Computed values

Q: What does PBEsol give for a neutral Ga vacancy (site 4 of 4) in In3Ga4PAs6 (P1) (28-atom cell) (remark: doubtful)?
A: The net spin moment of the cell is 0.322 μB and the largest spin moment on one atom is 0.035 μB.

Task: estimate the r²SCAN result for the (100) surface of Sc5NO5 (C2/m) (9.4 Å film).
Answer: work function 2.54 eV

Q: What does PBEsol give for rhombohedral Ti2GeN (R-3m)?
A: The bulk modulus is 173 GPa.

Q: What does r²SCAN give for Zn at the In position (ZnIn) in rhombohedral CoInF6 (R-3) (sublattice concentration 1/4)?
A: The lattice constant a is 5.077 Å, the lattice constant c is 13.81 Å, the mean distance from the doped site to its 6 nearest neighbours is 2.038 Å and the change in volume per atom is -1.691 %.

Q: What does r²SCAN give for the neutral Sb vacancy (VSb) in trigonal GaBPSb (P3m1) (supercell size: 36 atoms)?
A: The net spin moment of the cell is 1 μB and the largest spin moment on one atom is 0.151 μB.

Q: What does HISS+SOC give for a trigonal In4PAsSb2(11-20) slab (P3m1) (6.6 Å thick film)?
A: The theoretical smallest direct gap is 1.492 eV.

Q: What does PBEsol give for tetragonal Zn2HgCdS4 (I-4)?
A: The hole mass (harmonic mean over directions) is 0.300 m_e, the shear modulus (Hill average) is 24.40 GPa, the Young's modulus (Hill average) is 65.53 GPa, the highest zone-centre vibration of the computed cell is 319.1 cm⁻¹, the energy of mixing from HgZnS2 and CdZnS2 in the I-42d structure is -0.119 meV/atom and the Poisson's ratio (Hill average) is 0.343.

Q: What does PBEsol+U give for the (010) surface of Cr2O3 (Immm) (3.9 Å film) (remark: not the ground state)?
A: The magnetic moment is 1.20 μB/atom.

Task: estimate the LDA+U result for the neutral Ba vacancy (VBa) (next to 9 O) in tetragonal CrBa2O3F (P4/nmm) (supercell size: 28 atoms).
Answer: net spin moment of the cell 10 μB and largest spin moment on one atom 2.824 μB

Task: estimate the r2SCAN+D3(BJ)-ATM result for monoclinic Sn2O3 (C2/m).
Answer: electron effective mass 0.36 m_e

Q: What does r²SCAN give for hexagonal SnInSc4C2 (P-6m2)?
A: The theoretical band gap is 0.00 eV.

Task: estimate the mTASK result for a nanosheet of monoclinic SbSeCl (C2/m) (4-layer slab).
Answer: ionization potential 6.04 eV